ordered Sn0.5Ge0.5SSe in P3m1, trigonal, (1,1) superlattice; PBEsol+D3(BJ); calculated band gap: 0.00 eV
platinum diselenide, sheet, 2L, θ = 180°, Se atop Se; HSE06 hybrid DFT; calculated band gap: 1.45 eV
molybdenum ditelluride, sheet, bilayer, parallel stacking, Te over Te; r2SCAN meta-GGA; calculated band gap: 1.16 eV
TiS in Cmcm; LAK; calculated band gap: 0.00 eV